HSE06@PBE predicts that a 2D sheet of Sb2SeTe2 [R3m, no. 160] (2 layers) (remark: doubtful) has a VBM depth below vacuum of 4.50 eV.
GGA-PBEsol gives the (110) surface of B2 YRh [Pm-3m] (9.6 Å film) a surface energy per unit area of 1.41 J/m^2.
GGA-PBEsol predicts that Al8C3N4 [R-3m, no. 166] has a density of states N(E) averaged over approximately EF ± 0.4 eV of 0.095 states/eV per atom.
GGA-PBE predicts that a (010)-oriented surface of In2SbBi [P21/m, no. 11] (9.7 Å film) has an E_vac − EF of 4.02 eV.